According to PBE+D3(BJ), the (101̄0) facet of AlN (d_slab = 8.1 Å) (remark: doubtful: it includes the strain energy of another functional's geometry) has a surface energy per unit area of 2.50 J m-2.
According to GGA-PBEsol, zirconium substituting for hafnium (Zr_Hf) (next to 6 N) in Hf₃TaC₂N₂ in #166 (substitution level 1/12) (remark: doubtful: it includes the strain energy of another functional's geometry) has a substitution energy E_sub of -0.02 eV.
According to r²SCAN, gold substituting for cadmium (Au_Cd) (site 3 of 4) in Cd₆SSe₅ in #146 (substitution level 1/12) has a lattice parameter a of 7.421 Å, a lattice parameter c of 21.13 Å, an average distance from the dopant site to its 4 nearest neighbors of 2.585 Å and a change in average atomic volume of -0.893 %.
At the GGA-PBEsol level, Si₃C in #44 shows an average DOS within approximately ±0.4 eV of the Fermi level of 0.152 states/eV per atom.